{"compound": "Y₂NiRhGa₄", "space_group": "Amm2", "method": "r2SCAN", "Y-4d N(E_F) per eV per Y atom": 0.71, "Ni-3d N(E_F) per eV per Ni atom": 0.43, "Rh-4d N(E_F) per eV per Rh atom": 0.40, "Ga-4s N(E_F) per eV per Ga atom": 0.038, "Ga-4p N(E_F) per eV per Ga atom": 0.37}